Computed values

Cu2CdGeSe4 [I-42m] was studied in PBE, where its average volume per atom equals 23.9 Å^3/atom.
ZrSnS4 [P-3m1] was studied in PBE+D3(BJ), where its average volume per atom equals 22.1 Å^3/atom.